Simulation summary

TASK on r2SCAN geometries run on zinc-blende SiC (3C, F-43m) with 6.25% V substitution on the Si sublattice (3.0×10²¹ dopants/cm³), periodically repeated neutral impurity with -42m point symmetry, at the pure host's r2SCAN lattice constants, SOC not included (remark: not checked against measurements; another form is close in energy, and other methods may prefer it) finished: mean energy of the second-lowest minority-spin V d level in the conduction band (above the valence band edge) = 4.74 eV, bottom of the second-lowest minority-spin V d level in the conduction band (above the valence band edge) = 4.45 eV, top of the second-lowest minority-spin V d level in the conduction band (above the valence band edge) = 5.09 eV, filling of the second-lowest minority-spin V d level in the conduction band = 0.0 %, share on V of the second-lowest minority-spin V d level in the conduction band = 50 %